First-principles data

LaBiCrO$_{6}$ (Cc); r2SCAN+U; mass per unit volume: 6.53 g/cm3; energy above the convex hull of competing phases: 144 meV atom⁻¹
NiVTe$_{2}$ (P$\bar{3}$m1); r2SCAN+rVV10; mass per unit volume: 7.27 g/cm3; energy above the convex hull of competing phases: 105 meV atom⁻¹; cohesive energy: 4.03 eV/atom; density of states at the Fermi level: 0.54 per eV per atom
NbVInC (P-3m1); r²SCAN; mass per unit volume: 7.67 g/cm3; energy above the convex hull of competing phases: 17 meV atom⁻¹; cohesive energy: 5.74 eV/atom; density of states at the Fermi level: 0.58 per eV per atom
La$_{12}$Co$_{5}$Ru (C2/m); r2SCAN+rVV10; mass per unit volume: 6.34 g/cm3; energy above the convex hull of competing phases: 127 meV atom⁻¹; cohesive energy: 4.52 eV/atom; density of states at the Fermi level: 1.02 per eV per atom
La$_{2}$B$_{4}$O$_{9}$ (P$\bar{1}$); r2SCAN+rVV10; mass per unit volume: 5.04 g/cm3; energy above the convex hull of competing phases: 5 meV atom⁻¹; cohesive energy: 7.07 eV/atom
PbAs$_{2}$O$_{6}$ (P$\bar{3}$1m); r²SCAN; mass per unit volume: 6.55 g/cm3; energy above the convex hull of competing phases: -74 meV atom⁻¹; cohesive energy: 4.21 eV/atom; vs measured: density = 6.42 g/cm³ (288 K, specific gravity 15/15 C, crystalline salt)
MgAl$_{2}$SiN$_{4}$ (Pmn2$_{1}$); r²SCAN; mass per unit volume: 3.21 g/cm3; energy above the convex hull of competing phases: 4 meV atom⁻¹; cohesive energy: 5.59 eV/atom
BaTmCo$_{4}$O$_{7}$ (P1); r2SCAN+U+rVV10; mass per unit volume: 6.30 g/cm3; energy above the convex hull of competing phases: 22 meV atom⁻¹